Computed values

[r2SCAN molecular dynamics] fluorinated anatase TiO2(101), with 5.2 terminal F and 5.2 bridging F per nm², recoil ejection of F from the surface, kick along the outward normal to the F atom, which has 1 F-Ti bond to the surface and is outermost, 1.16 nm² cell at 0 K, one trajectory after a recoil of 6.392 eV: kinetic energy of the F along the normal (at 7.02 fs) = 4.71 eV, kinetic energy of the F along the normal (at 15.72 fs) = 2.77 eV, kinetic energy of the F along the normal (at 27.25 fs) = 1.52 eV, kinetic energy of the F along the normal (at 39.7 fs) = 0.97 eV, kinetic energy of the F along the normal (at 57.43 fs) = 0.71 eV
[HSE06 on r2SCAN geometries] amorphous In-Ga-O with In:Ga = 1:2, O atom (bonded to 2 In and 1 Ga at 1.89 to 2.17 Å), defect-free, quenched sample 6 (remark: such values missed their lab check; a learned potential made the glass): quadrupole coupling C_Q of ¹⁷O = 5.41 MHz